Calculated properties

When CaMg2Pt2 (space group I4/mmm) is calculated with r2SCAN meta-GGA, the abs. cross section per particle volume (small sphere in water, 400–700 nm) is 19 μm²/μm³ and the abs. cross section per particle volume (small sphere in water, 700–1350 nm) is 7.6 μm²/μm³.